First-principles data

formula, symmetry, system, theory, remark, result
ZrNbN2, #123, -, PBEsol, -, "near-Fermi-level density of states (DOS, window half-width ≈ 0.2 eV) 0.443 states/eV per atom; mean magnitude of the group velocity on the Fermi surface 8.254 10⁵ m/s"
ZrSnSe4, #164, -, r²SCAN+D3(BJ), -, density ρ 5.620 g/cc; average nearest-neighbor distance ⟨d_NN⟩ 2.700 Å; unit-cell parameter a 3.805 Å; lattice parameter c 12.39 Å; mean Se-site bond distance (CN = 3) 2.700 Å
CoCu, P-6m2, on the lattice of CoPd, PBEsol, -, magnetization M 0.9 Bohr magnetons per atom
CoAu2Cu, C2/m, "+2% biaxial strain in the (100) plane, other dimensions held", LDA, -, "near-Fermi-level density of states (DOS, window half-width ≈ 0.2 eV) 1.140 states/eV per atom; mean magnitude of the group velocity on the Fermi surface 2.464 10⁵ m/s; DOS spin polarization near E_F -74.07 %; largest on-site spin moment 1.668 Bohr magnetons"
LaNaO2, #166, -, PBEsol, -, lowest q = 0 optical phonon frequency ν_opt (minus sign if imaginary) -53.32 cm⁻¹
HfZrSi2O8, #119, at 20 gigapascals, PBEsol, -, unit-cell parameter a 6.403 Å; lattice parameter c 5.850 Å; density ρ 6.285 g/cc; average nearest-neighbor distance ⟨d_NN⟩ 1.672 Å; d_min(Hf–first shell) 2.040 Å; longest Hf–X distance (X = first-shell neighbor) 2.211 Å
Au4PbP10, #160, -, PBEsol, -, formation energy -0.1 eV per atom
AlBP2, #164, -, PBE+D3(BJ), -, average volume per atom 15 A^3/atom
SnGeSe2, -, "sheet, +2.4% biaxial strain in its plane", PW91, doubtful, CBM effective mass 0.23 m₀
ZnTiIr2, #225, -, r²SCAN, -, average volume per atom 14 A^3/atom
Ti3Co2Ni2Si5, #25, under biaxial strain of +3% in the (001) plane, r²SCAN, -, "near-Fermi-level density of states (DOS, window half-width ≈ 0.4 eV) 0.440 states/eV per atom"
Sc2InGa3N6, Pm, +1.5% biaxial strain in the (010) plane, PBEsol, -, longest Sc–X distance (X = first-shell neighbor) 2.319 Å; relative change in the (010) interplanar spacing -0.812 %